HfFeCu2S4 [P-4m2] was studied in r2SCAN, where its computed band gap equals 0.00 eV.

Within r2SCAN+U+rVV10, Mn2OCl2 [Fddd] is found to have a volume of 17.9 Å³ per atom.